| Crystal | Symmetry | Case | Method | Remark | Result |
|---|---|---|---|---|---|
| Hf3ZrNb2V2N8 | P1 | - | r2SCAN+rVV10 | doubtful: it includes the strain energy of another functional's geometry | heat of formation -1.63 eV atom⁻¹ |
| Ca3SiO | Pm-3m | neutral Si vacancy, 40-atom cell | rMS-RPBEl | doubtful: the moment doesn't fit the electron count, so bands are partly filled on this k-mesh | net magnetic moment of the simulation cell (spin only) 1.573 μB; largest atomic spin magnetic moment 0.033 μB |
| (010)-oriented triclinic RbCdGeAs2 surface | P-1 | 15.6 Å film | hybrid DFT (HSE06) | - | mean nearest-neighbour (NN) spacing 2.688 angstrom; slab thickness d between the centres of the outermost atoms 13.96 angstrom; shortest nearest-neighbor distance 2.436 angstrom |
| D03 Cu3Al | - | Rh dopant on a Cu site (next to 8 Cu), 1 in 24 | DFT (LDA) | - | average DOS within approximately ±0.4 eV of the Fermi level 0.263 states/eV per atom |
| triclinic ordered Ga0.5Al0.5As0.125Sb0.875 | P1 | neutral antisite As on the Ga sublattice (site 1 of 4), 32-atom cell, from the pure elements | DFT (r2SCAN) | - | E_f 1.66 eV |
| YZrHCl | R3m | (11-20) surface, 5.3 Å film | DFT (r2SCAN) | - | work function Φ 2.94 eV |
| (11-20)-oriented hexagonal Ni3C surface | P6322 | 6.8 Å film | DFT-PBEsol | - | γ_surf 2.61 J m⁻² |
| InAu3Sn | Pmmn | (100) surface, 7.4 Å film | DFT-PBEsol | - | computed energy gap 0.00 eV |
| CuGe2As3 | Imm2 | (010) surface, 17.7 Å film | DFT-PBEsol | - | average DOS within approximately ±0.2 eV of the Fermi level 0.174 states/eV per atom |
| tetragonal Ti2Nb5Mo | I4/mmm | Ta dopant on a Nb site (8-fold site), 4% Ta | DFT (r2SCAN) | - | average DOS within approximately ±0.4 eV of the Fermi level 1.387 states/eV per atom |
| (010)-oriented triclinic CsGaCl3 surface | P-1 | 13.3 Å film | r2SCAN-L | - | ionisation energy 5.93 eV |
| (001)-oriented monoclinic RhAsP surface | P21/c | 5.5 Å film | optB86b-vdW | - | work function Φ 5.03 eV |